Relaxed structures from a DFT study of Cu on Ga's site at the threading edge (a-type) dislocation in GaN (P63mc)

They can include metastable forms and reference structures, such as a clean host or a free molecule. Learned potentials proposed many of the starting structures, and made any amorphous part.

The defect in the dipole's cell (CuGa339N340), relaxed in r2SCAN:
680
Lattice="27.1054 0 -0.0001 1.511 27.6512 -0.0001 0 0 10.3674" pbc="T T T"
Ga 16.186 1.616 -0.001
Ga 19.519 1.557 0
Ga 22.858 1.603 0
Ga 12.818 1.77 -0.001
Ga 26.246 1.75 0.001
Ga 2.554 1.931 0.001
Ga 9.426 1.946 -0.001
Ga 4.122 4.733 0.001
Ga 7.866 4.753 0.001
Ga 17.972 9.806 -0.001
Ga 21.074 9.768 0
Ga 24.167 9.845 0.002
Ga 27.196 10.044 0.003
Ga 11.896 10.136 -0.001
Ga 22.581 12.556 0.002
Ga 25.589 12.762 0.003
Ga 1.444 13.06 0.002
Ga 4.452 13.27 0.001
Ga 7.515 13.291 0
Ga 24.014 15.459 0.002
Ga 26.976 15.77 0.005
Ga 12.086 15.87 -0.001
Ga 2.893 15.977 0.005
Ga 9.05 16.02 0.002
Ga 5.969 16.06 0.003
Ga 25.315 18.479 0.013
Ga 1.261 18.686 0.008
Ga 4.373 18.798 0.005
Ga 7.508 18.819 0.003
Ga 10.631 18.751 0.002
Ga 18.884 21.106 0.019
Ga 23.154 21.125 0.011
Ga 26.478 21.335 0.004
Ga 2.643 21.489 0.004
Ga 9.122 21.542 0
Ga 5.889 21.558 0.002
Ga 21.018 23.711 0.005
Ga 17.538 23.894 0.008
Ga 24.529 23.909 0.008
Ga 27.939 24.098 0.004
Ga 4.193 24.24 0.002
Ga 10.813 24.225 -0.001
Ga 7.507 24.282 0
Ga 19.342 26.499 0
Ga 22.714 26.499 0.002
Ga 15.942 26.663 0.002
Ga 26.133 26.662 0.004
Ga 2.439 26.839 0.003
Ga 12.556 26.837 0
Ga 5.833 26.99 0
Ga 9.177 26.989 -0.001
N 17.976 9.811 1.944
N 21.079 9.771 1.944
N 24.174 9.85 1.945
N 14.905 9.958 1.946
N 27.211 10.055 1.945
N 11.877 10.151 1.945
N 3.034 10.38 1.926
N 8.942 10.424 1.925
N 5.987 10.655 1.902
N 19.526 12.545 1.932
N 22.58 12.562 1.936
N 16.504 12.706 1.938
N 25.581 12.777 1.942
N 13.511 12.923 1.942
N 1.434 13.073 1.94
N 10.533 13.143 1.938
N 4.436 13.299 1.932
N 7.526 13.32 1.931
N 21.049 15.244 1.913
N 18.053 15.422 1.924
N 24.014 15.473 1.935
N 15.091 15.693 1.938
N 26.966 15.79 1.946
N 12.092 15.887 1.941
N 2.881 15.996 1.944
N 9.059 16.037 1.941
N 5.968 16.074 1.942
N 19.631 18.047 1.869
N 22.45 18.112 1.911
N 16.72 18.451 1.932
N 25.335 18.5 1.95
N 13.7 18.626 1.941
N 1.267 18.699 1.949
N 4.375 18.804 1.949
N 7.51 18.824 1.948
N 10.63 18.761 1.945
N 18.674 21.208 1.901
N 15.532 21.299 1.948
N 19.521 1.535 1.965
N 16.19 1.593 1.965
N 22.858 1.575 1.966
N 26.247 1.72 1.966
N 12.815 1.75 1.965
N 2.558 1.906 1.968
N 9.42 1.925 1.968
N 5.993 2.085 1.975
N 17.88 4.28 1.96
N 21.165 4.264 1.96
N 24.474 4.333 1.961
N 14.583 4.374 1.961
N 0.73 4.491 1.964
N 11.239 4.538 1.964
N 4.167 4.706 1.973
N 7.816 4.728 1.973
N 19.524 7.007 1.953
N 22.735 7.026 1.954
N 16.32 7.074 1.953
N 25.958 7.141 1.955
N 13.118 7.217 1.955
N 2.093 7.36 1.954
N 9.89 7.418 1.953
N 5.211 7.798 1.952
N 6.78 7.81 1.953
N 23.255 21.121 1.967
N 26.513 21.333 1.958
N 12.333 21.446 1.952
N 2.652 21.479 1.957
N 5.89 21.549 1.956
N 9.118 21.536 1.954
N 21.031 23.66 1.984
N 17.515 23.906 1.97
N 24.529 23.873 1.975
N 14.143 24.062 1.96
N 27.94 24.071 1.966
N 4.191 24.218 1.963
N 10.811 24.208 1.96
N 7.505 24.265 1.962
N 19.35 26.472 1.971
N 22.713 26.466 1.973
N 15.938 26.646 1.966
N 26.131 26.626 1.969
N 2.436 26.807 1.966
N 12.555 26.814 1.964
N 5.828 26.963 1.968
N 9.179 26.965 1.967
Ga 17.848 0.681 2.592
Ga 21.192 0.676 2.593
Ga 14.468 0.832 2.593
Ga 24.581 0.818 2.594
Ga 0.886 0.995 2.595
Ga 11.084 1.003 2.593
Ga 4.307 1.167 2.592
Ga 7.68 1.17 2.591
Ga 16.214 3.442 2.592
Ga 19.519 3.383 2.592
Ga 22.831 3.422 2.592
Ga 12.878 3.591 2.592
Ga 26.185 3.561 2.593
Ga 2.483 3.748 2.597
Ga 9.497 3.769 2.596
Ga 5.995 3.965 2.598
Ga 17.906 6.123 2.592
Ga 21.135 6.106 2.592
Ga 14.683 6.219 2.591
Ga 24.375 6.173 2.592
Ga 0.531 6.329 2.592
Ga 11.447 6.381 2.59
Ga 3.82 6.531 2.593
Ga 8.174 6.555 2.593
Ga 19.518 8.845 2.593
Ga 16.399 8.916 2.593
Ga 22.651 8.863 2.595
Ga 25.761 8.976 2.597
Ga 13.322 9.061 2.594
Ga 1.702 9.187 2.598
Ga 10.291 9.251 2.596
Ga 4.611 9.556 2.591
Ga 7.378 9.574 2.59
Ga 17.975 11.643 2.591
Ga 21.057 11.598 2.592
Ga 24.137 11.679 2.596
Ga 14.945 11.803 2.591
Ga 27.153 11.897 2.595
Ga 11.948 12.004 2.591
Ga 3.007 12.201 2.594
Ga 8.974 12.246 2.592
Ga 5.988 12.411 2.593
Ga 19.507 14.359 2.583
Ga 22.582 14.371 2.594
Ga 16.502 14.542 2.585
Ga 25.581 14.606 2.594
Ga 13.531 14.774 2.588
Ga 1.434 14.903 2.595
Ga 10.534 14.976 2.591
Ga 4.445 15.103 2.596
Ga 7.508 15.125 2.594
Ga 21.02 17.025 2.575
Ga 18.088 17.253 2.565
Ga 24.001 17.279 2.595
Ga 15.155 17.544 2.584
Ga 26.921 17.625 2.6
Ga 12.129 17.726 2.589
Ga 2.852 17.819 2.597
Ga 5.95 17.895 2.594
Ga 9.057 17.861 2.592
Ga 22.07 19.807 2.638
Ga 17.063 20.285 2.564
Ga 25.006 20.31 2.59
Ga 13.89 20.457 2.582
Ga 28.187 20.52 2.591
Ga 4.294 20.631 2.592
Ga 10.704 20.591 2.587
Ga 7.504 20.653 2.59
Ga 19.171 22.916 2.593
Ga 22.856 22.941 2.606
Ga 15.779 23.124 2.581
Ga 26.297 23.156 2.595
Ga 2.552 23.309 2.592
Ga 12.442 23.279 2.586
Ga 5.862 23.383 2.591
Ga 9.147 23.371 2.589
Ga 21.026 25.559 2.592
Ga 17.597 25.729 2.592
Ga 24.459 25.721 2.592
Ga 14.209 25.896 2.59
Ga 27.878 25.906 2.594
Ga 4.164 26.059 2.592
Ga 7.505 26.109 2.591
Ga 10.839 26.05 2.59
Cu 19.716 19.808 2.681
N 17.91 6.128 4.545
N 21.128 6.113 4.545
N 14.707 6.219 4.544
N 24.351 6.179 4.545
N 0.45 6.321 4.542
N 11.532 6.367 4.541
N 3.563 6.489 4.522
N 8.437 6.512 4.522
N 19.516 8.841 4.537
N 16.401 8.907 4.537
N 22.645 8.859 4.538
N 13.34 9.045 4.536
N 25.745 8.966 4.537
N 1.664 9.166 4.533
N 10.333 9.227 4.533
N 4.54 9.541 4.503
N 7.454 9.559 4.503
N 17.968 11.629 4.53
N 21.058 11.589 4.531
N 24.144 11.668 4.534
N 14.939 11.786 4.533
N 27.161 11.88 4.535
N 11.944 11.983 4.535
N 3.004 12.195 4.525
N 8.98 12.239 4.524
N 5.99 12.375 4.513
N 19.503 14.343 4.515
N 22.594 14.361 4.524
N 16.497 14.529 4.524
N 25.594 14.593 4.532
N 13.522 14.753 4.533
N 1.443 14.892 4.535
N 10.526 14.964 4.532
N 4.452 15.087 4.53
N 7.501 15.108 4.53
N 21.054 17.005 4.494
N 18.1 17.248 4.5
N 24 17.281 4.52
N 15.162 17.524 4.53
N 26.917 17.614 4.542
N 12.129 17.714 4.536
N 2.852 17.81 4.54
N 5.948 17.889 4.539
N 9.053 17.853 4.538
N 17.159 20.263 4.535
N 24.926 20.307 4.546
N 13.92 20.456 4.543
N 28.167 20.523 4.55
N 4.287 20.636 4.548
N 10.71 20.593 4.545
N 7.502 20.657 4.546
N 17.845 0.704 4.56
N 21.195 0.702 4.56
N 24.583 0.85 4.557
N 14.469 0.855 4.557
N 0.885 1.026 4.559
N 11.084 1.028 4.558
N 4.311 1.202 4.563
N 7.675 1.202 4.562
N 19.519 3.399 4.553
N 22.829 3.442 4.553
N 16.215 3.458 4.553
N 12.886 3.605 4.553
N 26.178 3.582 4.554
N 2.47 3.763 4.561
N 9.511 3.78 4.561
N 5.995 4.025 4.574
N 20.291 19.872 4.597
N 21.859 19.871 4.566
N 19.217 22.958 4.567
N 22.853 22.961 4.576
N 15.791 23.135 4.553
N 26.288 23.171 4.563
N 2.548 23.33 4.556
N 12.444 23.294 4.551
N 5.86 23.4 4.553
N 9.146 23.386 4.551
N 21.032 25.588 4.569
N 17.604 25.749 4.561
N 24.463 25.756 4.56
N 14.209 25.921 4.556
N 27.878 25.937 4.558
N 4.167 26.088 4.558
N 7.504 26.132 4.556
N 10.834 26.076 4.556
Ga 4.885 7.716 5.087
Ga 7.112 7.733 5.088
Ga 16.186 1.617 5.183
Ga 19.519 1.558 5.184
Ga 22.859 1.604 5.184
Ga 12.818 1.771 5.183
Ga 26.246 1.751 5.184
Ga 2.555 1.932 5.184
Ga 9.426 1.946 5.183
Ga 5.995 2.119 5.181
Ga 17.88 4.295 5.181
Ga 21.162 4.281 5.182
Ga 14.589 4.388 5.18
Ga 24.466 4.352 5.181
Ga 0.711 4.506 5.179
Ga 11.261 4.548 5.177
Ga 4.122 4.733 5.185
Ga 7.866 4.753 5.185
Ga 19.521 7.013 5.182
Ga 22.721 7.033 5.182
Ga 16.332 7.077 5.18
Ga 25.913 7.143 5.181
Ga 13.165 7.214 5.178
Ga 1.947 7.351 5.181
Ga 10.042 7.405 5.179
Ga 17.973 9.806 5.183
Ga 21.074 9.769 5.184
Ga 24.167 9.845 5.187
Ga 14.91 9.948 5.182
Ga 27.196 10.044 5.186
Ga 11.896 10.137 5.183
Ga 3.013 10.377 5.181
Ga 8.969 10.421 5.179
Ga 5.99 10.578 5.168
Ga 19.519 12.54 5.182
Ga 22.581 12.556 5.187
Ga 16.498 12.698 5.18
Ga 25.59 12.761 5.186
Ga 13.504 12.904 5.181
Ga 1.444 13.059 5.185
Ga 10.529 13.131 5.182
Ga 4.452 13.27 5.184
Ga 7.516 13.291 5.183
Ga 21.04 15.245 5.183
Ga 18.058 15.428 5.172
Ga 24.022 15.456 5.189
Ga 15.087 15.673 5.178
Ga 26.979 15.769 5.189
Ga 12.087 15.87 5.183
Ga 2.894 15.977 5.189
Ga 9.05 16.02 5.185
Ga 5.97 16.06 5.186
Ga 19.663 18.098 5.169
Ga 22.429 18.084 5.207
Ga 16.753 18.427 5.172
Ga 25.326 18.48 5.199
Ga 13.716 18.611 5.181
Ga 1.266 18.687 5.193
Ga 4.375 18.799 5.189
Ga 7.509 18.818 5.186
Ga 10.632 18.751 5.185
Ga 18.882 21.126 5.168
Ga 23.234 21.152 5.207
Ga 15.596 21.289 5.174
Ga 26.493 21.335 5.188
Ga 12.352 21.448 5.18
Ga 2.647 21.489 5.186
Ga 9.123 21.542 5.183
Ga 5.89 21.558 5.185
Ga 21.024 23.711 5.198
Ga 17.532 23.903 5.187
Ga 24.536 23.921 5.196
Ga 14.151 24.077 5.182
Ga 27.942 24.101 5.189
Ga 4.194 24.241 5.186
Ga 10.813 24.226 5.182
Ga 7.507 24.283 5.184
Ga 19.343 26.5 5.185
Ga 22.715 26.5 5.186
Ga 15.941 26.665 5.186
Ga 26.135 26.665 5.187
Ga 2.439 26.84 5.186
Ga 12.556 26.838 5.184
Ga 5.834 26.99 5.184
Ga 9.177 26.99 5.183
N 19.52 1.534 7.148
N 16.191 1.591 7.149
N 22.857 1.576 7.15
N 12.816 1.749 7.149
N 26.249 1.724 7.149
N 17.88 4.28 7.143
N 21.165 4.264 7.144
N 24.474 4.334 7.145
N 14.584 4.374 7.145
N 0.731 4.493 7.148
N 11.24 4.538 7.148
N 19.524 7.008 7.137
N 22.735 7.028 7.138
N 16.321 7.075 7.137
N 25.957 7.142 7.139
N 13.118 7.216 7.139
N 2.094 7.36 7.137
N 9.891 7.417 7.137
N 5.211 7.798 7.136
N 6.78 7.81 7.137
N 17.977 9.814 7.128
N 21.078 9.775 7.128
N 24.172 9.854 7.13
N 14.905 9.958 7.129
N 27.212 10.054 7.129
N 11.877 10.151 7.128
N 3.035 10.379 7.11
N 8.942 10.424 7.108
N 5.988 10.654 7.085
N 19.527 12.555 7.117
N 22.576 12.575 7.121
N 16.504 12.706 7.121
N 25.583 12.774 7.126
N 13.51 12.922 7.126
N 1.435 13.07 7.124
N 10.534 13.142 7.122
N 4.437 13.298 7.116
N 7.526 13.319 7.115
N 21.04 15.282 7.1
N 18.05 15.426 7.104
N 24.023 15.47 7.12
N 15.088 15.69 7.122
N 26.971 15.786 7.13
N 12.091 15.886 7.125
N 2.884 15.994 7.127
N 9.059 16.037 7.125
N 5.969 16.073 7.126
N 19.578 18.101 7.083
N 22.489 18.122 7.105
N 16.701 18.446 7.111
N 25.358 18.502 7.135
N 13.691 18.627 7.124
N 1.28 18.699 7.133
N 4.38 18.804 7.132
N 7.51 18.824 7.131
N 10.627 18.761 7.129
N 18.598 21.16 7.103
N 23.464 21.18 7.13
N 15.502 21.303 7.127
N 26.569 21.34 7.141
N 12.323 21.449 7.134
N 2.671 21.483 7.14
N 9.116 21.538 7.137
N 5.896 21.551 7.139
N 14.141 24.064 7.143
N 27.949 24.079 7.149
N 4.194 24.221 7.147
N 10.81 24.21 7.144
N 7.506 24.267 7.145
N 15.94 26.641 7.15
N 2.439 26.811 7.15
N 12.555 26.815 7.148
N 2.559 1.907 7.152
N 9.421 1.925 7.151
N 5.994 2.086 7.158
N 4.167 4.706 7.157
N 7.816 4.728 7.157
N 21.036 23.647 7.17
N 17.516 23.89 7.151
N 24.551 23.901 7.159
N 19.351 26.466 7.155
N 22.714 26.466 7.156
N 26.137 26.635 7.152
N 5.829 26.965 7.151
N 9.179 26.966 7.151
Ga 19.91 19.927 7.665
Ga 22.139 19.95 7.676
Ga 17.848 0.678 7.776
Ga 21.191 0.676 7.777
Ga 14.47 0.829 7.777
Ga 24.583 0.823 7.778
Ga 0.887 0.998 7.779
Ga 11.084 1.004 7.777
Ga 4.307 1.168 7.776
Ga 7.68 1.171 7.775
Ga 16.215 3.441 7.775
Ga 19.519 3.383 7.776
Ga 22.83 3.423 7.776
Ga 12.879 3.59 7.776
Ga 26.186 3.563 7.777
Ga 2.483 3.749 7.781
Ga 9.497 3.769 7.78
Ga 5.995 3.965 7.781
Ga 17.906 6.123 7.775
Ga 21.134 6.106 7.776
Ga 14.683 6.219 7.775
Ga 24.375 6.175 7.776
Ga 0.531 6.33 7.776
Ga 11.447 6.38 7.774
Ga 3.82 6.531 7.777
Ga 8.174 6.555 7.777
Ga 19.518 8.846 7.777
Ga 16.4 8.917 7.777
Ga 22.651 8.865 7.778
Ga 25.76 8.977 7.781
Ga 13.323 9.061 7.778
Ga 1.702 9.186 7.782
Ga 10.291 9.251 7.78
Ga 4.611 9.555 7.775
Ga 7.379 9.574 7.773
Ga 17.978 11.647 7.774
Ga 21.057 11.603 7.776
Ga 24.134 11.685 7.779
Ga 14.945 11.802 7.775
Ga 27.154 11.895 7.779
Ga 11.948 12.003 7.774
Ga 3.008 12.2 7.778
Ga 8.974 12.246 7.775
Ga 5.989 12.41 7.776
Ga 19.51 14.372 7.768
Ga 22.575 14.39 7.775
Ga 16.501 14.541 7.768
Ga 25.584 14.603 7.779
Ga 13.529 14.772 7.772
Ga 1.438 14.901 7.779
Ga 10.533 14.975 7.775
Ga 4.447 15.102 7.78
Ga 7.509 15.124 7.778
Ga 21.032 17.078 7.755
Ga 18.058 17.246 7.758
Ga 24.015 17.283 7.782
Ga 15.14 17.539 7.768
Ga 26.934 17.621 7.783
Ga 12.123 17.724 7.773
Ga 2.859 17.816 7.781
Ga 5.953 17.894 7.778
Ga 9.056 17.861 7.776
Ga 16.995 20.268 7.766
Ga 25.073 20.316 7.792
Ga 13.871 20.458 7.767
Ga 28.214 20.521 7.778
Ga 4.303 20.631 7.776
Ga 10.699 20.591 7.771
Ga 7.505 20.653 7.774
Ga 19.159 22.914 7.777
Ga 22.895 22.937 7.785
Ga 15.769 23.121 7.767
Ga 26.309 23.159 7.774
Ga 2.557 23.312 7.775
Ga 12.439 23.28 7.77
Ga 5.863 23.384 7.775
Ga 9.147 23.372 7.773
Ga 21.029 25.552 7.775
Ga 17.599 25.721 7.777
Ga 24.467 25.734 7.78
Ga 14.208 25.896 7.775
Ga 27.881 25.911 7.778
Ga 4.165 26.061 7.776
Ga 7.506 26.11 7.775
Ga 10.839 26.051 7.774
N 17.845 0.704 9.743
N 21.195 0.702 9.744
N 24.582 0.849 9.742
N 14.47 0.853 9.74
N 0.885 1.026 9.743
N 11.084 1.028 9.742
N 4.311 1.201 9.747
N 7.675 1.202 9.746
N 19.518 3.399 9.737
N 22.829 3.442 9.737
N 16.215 3.457 9.736
N 12.886 3.605 9.737
N 26.177 3.581 9.738
N 2.47 3.763 9.745
N 9.511 3.78 9.745
N 17.91 6.128 9.729
N 21.128 6.113 9.729
N 14.707 6.218 9.727
N 24.351 6.179 9.729
N 0.45 6.321 9.726
N 11.532 6.367 9.725
N 3.563 6.489 9.706
N 8.437 6.512 9.706
N 19.515 8.84 9.721
N 16.401 8.906 9.72
N 22.645 8.859 9.722
N 13.34 9.045 9.72
N 25.745 8.966 9.721
N 1.664 9.166 9.717
N 10.333 9.227 9.717
N 4.539 9.541 9.687
N 7.453 9.559 9.687
N 17.967 11.628 9.713
N 21.057 11.588 9.714
N 24.144 11.668 9.717
N 14.938 11.784 9.716
N 27.159 11.881 9.719
N 11.943 11.982 9.718
N 3.004 12.195 9.709
N 8.979 12.239 9.708
N 5.989 12.375 9.697
N 19.499 14.341 9.699
N 22.591 14.36 9.704
N 16.495 14.526 9.707
N 25.59 14.596 9.718
N 13.52 14.751 9.717
N 1.441 14.893 9.719
N 10.525 14.963 9.716
N 4.451 15.087 9.715
N 7.5 15.108 9.713
N 21.041 16.998 9.663
N 18.084 17.239 9.683
N 23.985 17.285 9.712
N 15.156 17.522 9.714
N 26.91 17.615 9.726
N 12.126 17.714 9.721
N 2.849 17.81 9.725
N 5.946 17.889 9.723
N 9.051 17.853 9.722
N 20.238 19.846 9.699
N 21.799 19.858 9.724
N 17.148 20.251 9.721
N 13.917 20.456 9.729
N 28.16 20.524 9.739
N 4.285 20.637 9.733
N 10.709 20.593 9.729
N 7.501 20.658 9.73
N 19.221 22.947 9.739
N 15.792 23.132 9.737
N 26.286 23.17 9.744
N 2.547 23.329 9.74
N 12.444 23.294 9.735
N 5.859 23.4 9.737
N 9.146 23.386 9.735
N 17.605 25.743 9.743
N 24.461 25.752 9.749
N 14.209 25.919 9.74
N 27.877 25.936 9.743
N 4.166 26.088 9.742
N 7.504 26.132 9.74
N 10.834 26.076 9.74
N 5.995 4.025 9.758
N 24.904 20.309 9.754
N 22.847 22.954 9.758
N 21.031 25.589 9.751
Ga 4.885 7.716 10.27
Ga 7.111 7.733 10.271
Ga 5.995 2.119 10.365
Ga 17.88 4.294 10.365
Ga 21.162 4.28 10.366
Ga 14.589 4.388 10.363
Ga 24.466 4.352 10.365
Ga 0.711 4.506 10.363
Ga 11.261 4.547 10.361
Ga 19.521 7.012 10.365
Ga 22.721 7.032 10.366
Ga 16.332 7.077 10.364
Ga 25.913 7.143 10.364
Ga 13.165 7.214 10.362
Ga 1.947 7.351 10.364
Ga 10.042 7.405 10.363
Ga 14.91 9.948 10.366
Ga 3.013 10.377 10.364
Ga 8.969 10.421 10.363
Ga 5.99 10.578 10.352
Ga 19.518 12.538 10.365
Ga 16.497 12.696 10.364
Ga 13.504 12.903 10.365
Ga 10.529 13.13 10.366
Ga 21.037 15.245 10.361
Ga 18.055 15.423 10.36
Ga 15.086 15.671 10.362
Ga 19.649 18.088 10.356
Ga 22.4 18.106 10.354
Ga 16.747 18.422 10.362
Ga 13.713 18.611 10.366
Ga 15.599 21.287 10.362
Ga 12.351 21.448 10.365
Ga 14.153 24.075 10.366
